[HSE06] Cu2CdSnTe2S2 [Fmm2, orthorhombic]: calculated least direct gap = 0.53 eV, calculated band gap with spin-orbit coupling = 0.46 eV
[r2SCAN] Ag3AsS4 [Pmn21, orthorhombic]: calculated least direct gap = 0.85 eV
[r2SCAN+rVV10] rocksalt BaO [Fm-3m, cubic]: calculated least direct gap = 2.28 eV; vs measured: smallest direct gap 3.98 eV (NaCl type, single crystal, 2 K, direct gap at X point)
[HSE06] K2Se2O7 [C2/c]: calculated least direct gap = 5.43 eV, calculated band gap with spin-orbit coupling = 5.35 eV
[HSE06] La7Ta3W4O30 [P-1, triclinic]: calculated least direct gap = 5.03 eV, calculated band gap with spin-orbit coupling = 4.93 eV, density = 7.82 g/cm³, energy above competing phases = 1 meV/atom
[HSE06] BaSnF6 [R-3, rhombohedral]: calculated least direct gap = 7.83 eV, calculated band gap with spin-orbit coupling = 7.83 eV
[r2SCANh] ordered MgSe0.2S0.8 [I4/mmm, tetragonal]: calculated least direct gap = 3.95 eV, density = 3.01 g/cm³, energy above competing phases = 13 meV/atom
[HSE06] Cs3BAs2 [C2/c, monoclinic]: calculated least direct gap = 2.33 eV, calculated band gap with spin-orbit coupling = 2.15 eV; vs measured: Cs3BAs2 (monoclinic): band gap 1.8 eV (single crystal)
[HSE06] TmBi2O4Br [P4/mmm] (remark: 4f levels left out): calculated least direct gap = 2.85 eV, calculated band gap with spin-orbit coupling = 2.19 eV
[HSE06] 1T-Sc2CCl2 [P-3m1]: calculated least direct gap = 2.01 eV
[HSE06] Ag3Hg2In3Se8 [P-4]: calculated least direct gap = 0.61 eV, calculated band gap with spin-orbit coupling = 0.54 eV
[HSE06] Ba6ThO8 [Fm-3m, cubic]: calculated least direct gap = 4.09 eV